Crystal, Space group, Method, Mean atomic volume [Å³ per atom]
Ga1 Sc3 Zn2, P4/mmm, SevenNet-l3i5 (machine-learned potential), 18.8